Calculated properties

compound & space group & method & result \\
\hline
Li2CN2 & I4/mmm & HSE06 hybrid DFT & calculated band gap 4.92 eV \\
Al2Se2S & Cc & r2SCAN meta-GGA & electronic permittivity by r2SCAN 4.98 \\